Calculated properties

Q: What does DFT (PBEsol) give for the band of the bend of OH bonded to Si (the highest in wavenumber of 3 such; one mode per cell) at the reacting site before the step O-H* + O-Hf(OH)3* → (O)2Hf(OH)2* + H2O (earlier: HfCl4 binds at O-H and loses Cl as HCl, then H2O replaces the grafted group's Cl with OH, releasing HCl (three times)) on amorphous SiO2 slab bearing 4.1 OH per square nanometer of surface (1.5 nm² supercell) (remark: not checked against measurements; one small patch, and a learned potential made the glass)?
A: The infrared intensity I⊥ (per cell, field perpendicular to the surface plane) is 27 km/mol.

Task: estimate the DFT (PBEsol) result for the band of the symmetric N-H stretch of weakly hydrogen-bonded NH2 bonded to Si (2 modes per cell) at the reacting site after the step N-H* + HfI4 → N-HfI3* + HI on β-Si3N4(0001) with 6.0 NH2 and 6.0 NH per nm² (1.5 nm² cell) (remark: not checked against measurements; the product may have lower forms; rough, from few k-points).
Answer: per-cell infrared absorption intensity summed over x and y in the surface plane 980 km/mol

Task: estimate the DFT (PBEsol) result for the band of the antisymmetric deformation of CH3 bonded to Sn (6 modes per cell) at the reacting site before the step O-SnMe3* + H2O → O-SnMe2(OH)* + CH4 (earlier: SnMe4 binds at O-H and loses Me as CH4) on amorphous InGaZnO4 slab bearing 6.9 OH per square nanometer of surface (1.2 nm² supercell) (remark: not checked against measurements; one small patch, and a learned potential made the glass).
Answer: infrared intensity I⊥ (per cell, field perpendicular to the surface plane) 7.8 km/mol

Q: What does r2SCAN+rVV10 give for the band of the antisymmetric N-C stretch of CH3 bonded to N (3 modes per cell) at the reacting site after the step Ge-H* + Hf(NMe2)4 → Ge-Hf(NMe2)3* + HNMe2 on Ge(100)-(2×1)-H phase with all dimers doubly occupied as H–Ge–Ge–H (1.3 nm² supercell) (remark: not checked against measurements; the product may have lower forms)?
A: The infrared intensity I⊥ (per cell, field perpendicular to the surface plane) is 22 km/mol.

Q: What does DFT (PBEsol) give for the band of the bend of CH bonded to two C and Rh (mixed with the C-C stretch of CH bonded to two C and Rh; the highest in wavenumber of 6 such; 2 modes per cell) at the reacting site before the step C5H5* + H* → CpH (earlier: CpH dissociates at a bond to H) on bare Rh(111) (1.0 nm² cell) (remark: not checked against measurements)?
A: The infrared intensity I⊥ (per cell, field perpendicular to the surface plane) is 0.0 km/mol.

Task: estimate the DFT (PBEsol) result for the band of the bend of CH bonded to two C (mixed with the C-C stretch of CH bonded to two C; the highest in wavenumber of 7 such; one mode per cell) at the reacting site after the step Si-H* + CoCp2 → Si-C5H5* + CoH(C5H5) on Si(100)-(2×1)-H phase with all dimers doubly occupied as H–Si–Si–H (1.2 nm² supercell) (remark: not checked against measurements; the product may have lower forms; rough, from few k-points).
Answer: per-cell infrared absorption intensity summed over x and y in the surface plane 4.6 km/mol

Q: What does DFT (PBEsol) give for the band of the O-H stretch of hydrogen-bonded OH bonded to two Al (one mode per cell) at the reacting site after the step O-H* + SiH3(NSi2H6) → O-SiH3* + disilazane on (0001)-oriented α-Al2O3 with a hydroxylated surface (15.3 bridging OH sites/nm²) (1.4 nm² supercell) (remark: not checked against measurements; the product may have lower forms)?
A: The infrared intensity I⊥ (per cell, field perpendicular to the surface plane) is 61 km/mol.

Task: estimate the r2SCAN+rVV10 result for the band of the Hf-O stretch of OH bonded to Hf (one mode per cell) at the reacting site before the step O-H* + Si(nPr)Cl3 → O-Si(nPr)Cl2* + HCl on hydroxyl-terminated monoclinic HfO2(-111) with 2.3 terminal and 2.3 bridged OH per nm² (1.3 nm² supercell) (remark: not checked against measurements; less sure, as it couples to atoms that were held).
Answer: infrared intensity I⊥ (per cell, field perpendicular to the surface plane) 26 km/mol